DFT results

Formula, Symmetry, System, Method, Remark, Result, measured
CsRbAg₂ZrTe₄, P2, "Ag_Zr (q = 0), 36 atoms/cell", RS-DDH, -, calculated maximum gap around the Fermi energy 1.680 eV; net spin magnetization integrated over the cell 3 Bohr magnetons; max. atomic spin moment ms 0.388 Bohr magnetons, -
ordered AlAs₀.₃₇₅Sb₀.₆₂₅, Pm, -, HSE06, -, calculated maximum gap around the Fermi energy 1.418 eV; calculated energy gap between occupied and unoccupied states 1.418 eV, -
LiNbO3-type MgTiO₃, -, "Fe_Mg, on 1 of 8 sublattice sites", DD-r2SCANH, doubtful, calculated maximum gap around the Fermi energy 2.657 eV, "undoped MgTiO3 (geikielite, R-3): band gap = 3.7 eV"
MgPt3O6, Cmmm, "Li substituting for Mg, 1 in 4", GGA-PBEsol, -, calculated maximum gap around the Fermi energy 0.730 eV; calculated energy gap between occupied and unoccupied states 0.000 eV, -
Sc3InAl2N6, Pm, "Zr substituting for Sc (site 2 of 3), 1 in 6", HSE06, -, calculated maximum gap around the Fermi energy 1.841 eV; calculated energy gap between occupied and unoccupied states 0.000 eV, -
In₃Ga₄P₄As₃, R3m, "Sb_P (next to 4 In), on 1 of 12 sublattice sites", HISS, -, calculated maximum gap around the Fermi energy 1.069 eV; calculated energy gap between occupied and unoccupied states 1.069 eV, -
Cd₄Al₆O₁₂S, I-43m, "V_Al (q = 0), 46 atoms/cell", HSE06, -, calculated maximum gap around the Fermi energy 1.500 eV; calculated energy gap between occupied and unoccupied states 1.309 eV; net spin magnetization integrated over the cell 3 Bohr magnetons; max. atomic spin moment ms 0.621 Bohr magnetons, -
BaCaZnS3, Cmcm, -, HSE06, -, calculated maximum gap around the Fermi energy 3.174 eV; calculated energy gap between occupied and unoccupied states 3.174 eV, -